We ran r²SCAN on the (11-1) surface of LaTaO4 in C2/c (ending in O over La) and found that its mean tensile surface stress (τ11 + τ22)/2 is 0.6 N/m.